Compound & Space group & Case & Method & Calculated energy band gap [eV] \\
\hline
Cu$_{2}$Sc$_{3}$GaO$_{8}$ & R-3m, rhombohedral & -3% biaxial strain in the (11-20) plane & GGA-PBE & 0.00 \\